{"formula": "SiO2(101) (α-cristobalite, 4.9 single silanols/nm²)", "case": "band of the bend of OH bonded to Si (mixed with the Si-O stretch of OH bonded to Si; motion of the slab's own bonds; the lower in wavenumber of 2 such; one mode per cell) at the reacting site before the step O-SiMe3* + AlCl3 → O-AlCl2* + SiMe3Cl (earlier: SiMe3(NMe2) binds at O-H and loses NMe2 as HNMe2), lateral cell size 1.6 nm²", "xc": "r2SCAN+rVV10", "remark": "not checked against measurements", "infrared intensity (per cell, field normal to the surface) [km/mol]": 0.7}